First-principles data

Within HISS, C11H17NS3 (#1) is found to have a calculated E_g^dir of 4.789 eV.
Within PET-OMAD-S (machine-learned potential), Au2Zn3Ga3 (#155) is found to have a frequency of the lowest Γ-point optical mode (negative values denote imaginary frequencies) of 56.53 cm-1.